a PdCo<sub>2</sub>Fe(110) slab (space group P4mm) (film 7.5 angstroms in thickness) was studied in PBE, where its average nearest-neighbor distance ⟨d<sub>NN</sub>⟩ equals 2.438 Å, its slab thickness d between the centres of the outermost atoms equals 5.899 Å and its shortest interatomic distance equals 2.336 Å.